Calculated properties

## CoSn2 in I4/mcm, +1% uniaxial strain along [100]
PBEsol+DMFT results
largest lasting moment of a d shell in the paramagnet: 0.180 μB
largest instantaneous moment of a d shell: 1.397 μB
mass enhancement of the quasiparticles: 1.365